- HfGe3O8 (No. 47): PBE atomic volume 10.6 Å3/atom
- NiCaK2F6 (No. 123): PBE+U atomic volume 15.7 Å3/atom
- phosphorus triiodide (No. 148), under 8 GPa pressure: rev-vdW-DF2 atomic volume 27.6 Å3/atom
- Bi2Sb4SeTe8 (Cm): PBE+D3(BJ) atomic volume 31.6 Å3/atom